Calculated properties

MACE-MPA-0 (machine-learned potential) predicts that CsNa2H3 (Immm) has an E_f of -0.24 eV atom⁻¹.
rVV10 predicts that HfTh2O3I6 (Cm) has an E_f of -2.37 eV atom⁻¹.